r2SCAN0 predicts that a neutral Br-on-Cl antisite (site 4 of 6) in FrBrCl3 [P1] (30-atom cell) has a computed widest gap near the Fermi level of 4.614 eV and a computed gap between filled and empty levels of 4.614 eV.
HISS gives Gd4Nb4PO15 [P1] (remark: doubtful) a computed widest gap near the Fermi level of 1.923 eV.
PBEsol gives the point defect As$_{Se}$ in Ag$_{3}$BrSe$_{3}$Te [R3m, no. 160] (substituted fraction x = 1/12) (remark: doubtful: the moment doesn't fit the electron count, so bands are partly filled on this k-mesh) a computed widest gap near the Fermi level of 0.332 eV and a computed gap between filled and empty levels of 0.000 eV.
HSE06 predicts that the point defect v$_{Br}^{0}$ in Br$_{6}$Ca$_{2}$Mn [P$\bar{3}$1m, no. 162] (calculated in a cell of 27 atoms) has a computed widest gap near the Fermi level of 2.604 eV, a computed gap between filled and empty levels of 1.400 eV, a net spin moment of the cell of 14 μB and a largest spin moment on one atom of 4.578 μB.